crystal, space group, functional, remark, energy of mixing from Ca3CuN2O and Ca3CuN2S in the P4/mmm structure [meV/atom]
Ca6Cu2N4SO, I4/mmm, HSE06 hybrid DFT, doubtful: it includes the strain energy of another functional's geometry, 39.47